Computed values

With PET-OMat-S (machine-learned potential), we obtain for Re$_{2}$Ba$_{6}$N$_{6}$O in R$\bar{3}$, rhombohedral (+1.6% biaxial strain parallel to (0001), zero out-of-plane strain) an energy relative to the unstrained cell of 4.764 meV/atom and a mean in-plane stress, positive in tension of 1.969 GPa.
Calculations on ScGeTaO$_{6}$ in P4$_{2}$nm, tetragonal with SevenNet-0 (machine-learned potential) yield an energy of formation of -2.67 eV per atom.
With PET-MAD-S 1.6 (machine-learned potential), we obtain for Cd$_{3}$SbBr$_{3}$ in Pm$\bar{3}$m, cubic a volume of 28.2 Å³ per atom.
Calculations on MnFe5CoGe in P2/m (+3% biaxial strain in the (100) plane) with GGA-PBEsol yield a net moment of 1.81 μB per atom.
Calculations on the Au-Pb compound Au$_{2}$Pb$_{3}$ in P6$_{3}$/mmc, hexagonal with HSE yield a volume of 27.1 Å³ per atom.
Calculations on NiPd2CuSn4 in C2/m (+2.4% uniaxial strain along [001]) with HISS yield a density of states within about 0.2 eV of the Fermi level of 0.302 states/eV per atom, an energy relative to the unstrained cell of 1.468 meV/atom and a uniaxial stress, positive in tension of 0.887 GPa.
With GGA-PBEsol, we obtain for the Mn-Fe-Pd-Ni compound Mn$_{3}$FePd$_{2}$Ni$_{6}$ in Pmm2, orthorhombic a density of 9.247 g/cm³, a mean distance to the nearest neighbour of 2.521 Å, a lattice constant a of 3.520 Å, a lattice constant b of 5.148 Å, a lattice constant c of 7.785 Å and a mean distance from the Pd site to its 12 nearest neighbours of 2.561 Å.
With HSE06+BSE, we obtain for K$_{4}$WO$_{5}$ (potassium tungsten oxide) in I4, tetragonal (+2% biaxial strain parallel to (110)) a binding energy of the lowest direct exciton of 1.761 eV, an energy of the lowest bright exciton of 3.490 eV and a refractive index at 589 nm with excitons of 1.828.
With PET-OMat-S+D3(BJ) (machine-learned potential), we obtain for NaCl in R3m (+1.5% biaxial strain in the (11-20) plane) a mean in-plane stress, positive in tension of 0.133 GPa.
With LAK, we obtain for Pt2IrNiSi4 in Pm (remark: doubtful: it includes the strain energy of another functional's geometry) an energy of formation of -0.59 eV per atom.
With B1WC, we obtain for GaBN$_{2}$ in P$\bar{4}$m2, tetragonal ([110] axis strained uniaxially by -1%) a theoretical smallest direct gap of 4.822 eV.
Calculations on TiVSn2S8 in P2/m (+1% biaxial strain in the (001) plane) with r2SCAN+D3(BJ) yield a longest distance from S to its first shell of neighbours of 2.574 Å and a strain normal to the (001) plane of -0.371 %.
With optB88-vdW, we obtain for Ca$_{2}$NiN$_{2}$ (calcium nickel nitride) in C2/m, monoclinic ([010] axis strained uniaxially by -1%) a density of states within about 0.2 eV of the Fermi level of 0.388 states/eV per atom.
Calculations on MnFe3Ni12 in P4/mmm (+1% uniaxial strain along [110]) with HSE yield a density of states within about 0.4 eV of the Fermi level of 0.170 states/eV per atom, a spin polarisation near the Fermi level of 15.72 % and a largest spin moment on one atom of 3.881 μB.
Calculations on RbUF$_{6}$ (rubidium uranium fluoride) in R$\bar{3}$, rhombohedral with SevenNet-0 (machine-learned potential) yield a volume of 19.2 Å³ per atom.
With GGA-PBEsol, we obtain for a two-dimensional structure of ordered W$_{0.5}$Mo$_{0.5}$O$_{3}$ (-0.8% equibiaxial in-plane strain) a mean electron mass of 0.42 electron masses.